Simulation summary

According to r²SCAN, half-Heusler TiCoAs(110) surface (top layer TiCoAs, then TiCoAs) has a surface energy of 2.20 J/m2.

According to r²SCAN, YHfRh2(110) surface (P4/mmm, #123) (top layer YHfRh2, then YHfRh2) has a surface energy of 1.40 J/m2.

According to r²SCAN, Y2IrIn8(113) surface (P4/mmm, #123) (top layer 2 In, then YIn) has a surface energy of 0.83 J/m2.

At the r²SCAN level, Ca5Ag3(101) surface (I4/mcm, #140) (top layer half a plane of Ca, then Ca and Ag) shows a surface energy of 0.67 J/m2.

At the r²SCAN level, CaSeO4(010) surface (Cmce, #64) (top layer O, then CaSeO2) shows a surface energy of 0.32 J/m2.

At the r2SCAN+rVV10 level, Ca2SnS4(100) surface (Pnma, #62) (top layer Ca, then 2 S) shows a surface energy of 0.66 J/m2.

According to r²SCAN, DyPdGa2(010) surface (Cmcm, #63) (top layer Dy, then 2 Ga) has a surface energy of 1.24 J/m2.

According to r2SCAN+U, CoSnF6(10-14) surface (R-3, #148) (top layer half a plane of F, then half a plane of F and CoSnF2) has a surface energy of 0.74 J/m2.